Compound; Symmetry; Theory; Result
Ag2Ga6Al intermetallic; #146; DFT (r2SCAN); "ε2 at 0.5 eV excluding the intraband (Drude) term 175; ε2 at 0.75 eV excluding the intraband (Drude) term 128; ε2 at 1 eV excluding the intraband (Drude) term 80; ε2 at 1.25 eV excluding the intraband (Drude) term 66; ε2 at 1.5 eV excluding the intraband (Drude) term 49; ε2 at 2 eV excluding the intraband (Drude) term 27"
ScMg2Rh4In intermetallic; #123; DFT (r2SCAN); "ε2 at 0.5 eV excluding the intraband (Drude) term 33; ε2 at 0.75 eV excluding the intraband (Drude) term 28; ε2 at 1 eV excluding the intraband (Drude) term 28; ε2 at 1.25 eV excluding the intraband (Drude) term 25; ε2 at 1.5 eV excluding the intraband (Drude) term 20; ε2 at 2 eV excluding the intraband (Drude) term 19"
Ta2Nb2Pd intermetallic; #139; DFT (r2SCAN); "ε2 at 0.5 eV excluding the intraband (Drude) term 118; ε2 at 0.75 eV excluding the intraband (Drude) term 65; ε2 at 1 eV excluding the intraband (Drude) term 64; ε2 at 1.25 eV excluding the intraband (Drude) term 49; ε2 at 1.5 eV excluding the intraband (Drude) term 37; ε2 at 2 eV excluding the intraband (Drude) term 29"
Zr3NiIr2InGa2; #38; DFT (r2SCAN); "ε2 at 3 eV excluding the intraband (Drude) term 18; ε2 at 5 eV excluding the intraband (Drude) term 13"
ScMg2CBi; #123; DFT (r2SCAN); "ε2 at 0.5 eV excluding the intraband (Drude) term 6.2; ε2 at 0.75 eV excluding the intraband (Drude) term 6.4; ε2 at 1 eV excluding the intraband (Drude) term 6.6; ε2 at 1.25 eV excluding the intraband (Drude) term 10; ε2 at 1.5 eV excluding the intraband (Drude) term 18; ε2 at 2 eV excluding the intraband (Drude) term 22"
LaRhAu intermetallic; #14; DFT (r2SCAN); "ε2 at 3 eV excluding the intraband (Drude) term 14; ε2 at 5 eV excluding the intraband (Drude) term 8.8"
Y2Rh2ZnAl intermetallic; #72; DFT (r2SCAN); "ε2 at 0.5 eV excluding the intraband (Drude) term 79; ε2 at 0.75 eV excluding the intraband (Drude) term 55; ε2 at 1 eV excluding the intraband (Drude) term 37; ε2 at 1.25 eV excluding the intraband (Drude) term 33; ε2 at 1.5 eV excluding the intraband (Drude) term 25; ε2 at 2 eV excluding the intraband (Drude) term 15"
Sc2Ru5AlB2; P4/mbm; DFT (r2SCAN); "ε2 at 0.5 eV excluding the intraband (Drude) term 101; ε2 at 0.75 eV excluding the intraband (Drude) term 63; ε2 at 1 eV excluding the intraband (Drude) term 37; ε2 at 1.25 eV excluding the intraband (Drude) term 21; ε2 at 1.5 eV excluding the intraband (Drude) term 14; ε2 at 2 eV excluding the intraband (Drude) term 11"
strontium rhodium iridium arsenide (SrRhIrAs2); #119; DFT (r2SCAN); "ε2 at 3 eV excluding the intraband (Drude) term 11; ε2 at 5 eV excluding the intraband (Drude) term 6.5"
yttrium gallium selenide (Y5GaSe5); #12; r2SCAN+rVV10; "ε2 at 0.5 eV excluding the intraband (Drude) term 18; ε2 at 0.75 eV excluding the intraband (Drude) term 14; ε2 at 1 eV excluding the intraband (Drude) term 11; ε2 at 1.25 eV excluding the intraband (Drude) term 9.2; ε2 at 1.5 eV excluding the intraband (Drude) term 6.2; ε2 at 2 eV excluding the intraband (Drude) term 4.4"
Sc4Pd2ZnAl; R-3m; DFT (r2SCAN); "ε2 at 0.5 eV excluding the intraband (Drude) term 61; ε2 at 0.75 eV excluding the intraband (Drude) term 19; ε2 at 1 eV excluding the intraband (Drude) term 9.7; ε2 at 1.25 eV excluding the intraband (Drude) term 9.0; ε2 at 1.5 eV excluding the intraband (Drude) term 8.2; ε2 at 2 eV excluding the intraband (Drude) term 8.3"
La2Ru2Si2B; #12; DFT (r2SCAN); "ε2 at 0.5 eV excluding the intraband (Drude) term 24; ε2 at 0.75 eV excluding the intraband (Drude) term 25; ε2 at 1 eV excluding the intraband (Drude) term 20; ε2 at 1.25 eV excluding the intraband (Drude) term 18; ε2 at 1.5 eV excluding the intraband (Drude) term 17; ε2 at 2 eV excluding the intraband (Drude) term 15"
NiRh4ZnGa2 intermetallic; #123; DFT (r2SCAN); "ε2 at 0.5 eV excluding the intraband (Drude) term 27; ε2 at 0.75 eV excluding the intraband (Drude) term 26; ε2 at 1 eV excluding the intraband (Drude) term 41; ε2 at 1.25 eV excluding the intraband (Drude) term 33; ε2 at 1.5 eV excluding the intraband (Drude) term 30; ε2 at 2 eV excluding the intraband (Drude) term 24"
SrAu4Zn; C2/m; DFT (r2SCAN); "ε2 at 0.5 eV excluding the intraband (Drude) term 93; ε2 at 0.75 eV excluding the intraband (Drude) term 59; ε2 at 1 eV excluding the intraband (Drude) term 38; ε2 at 1.25 eV excluding the intraband (Drude) term 34; ε2 at 1.5 eV excluding the intraband (Drude) term 25; ε2 at 2 eV excluding the intraband (Drude) term 13"
CaZn6Al intermetallic; #123; DFT (r2SCAN); "ε2 at 0.5 eV excluding the intraband (Drude) term 89; ε2 at 0.75 eV excluding the intraband (Drude) term 55; ε2 at 1 eV excluding the intraband (Drude) term 38; ε2 at 1.25 eV excluding the intraband (Drude) term 29; ε2 at 1.5 eV excluding the intraband (Drude) term 23; ε2 at 2 eV excluding the intraband (Drude) term 16"
ScRh5Al4 intermetallic; #123; DFT (r2SCAN); "ε2 at 3 eV excluding the intraband (Drude) term 11; ε2 at 5 eV excluding the intraband (Drude) term 8.0"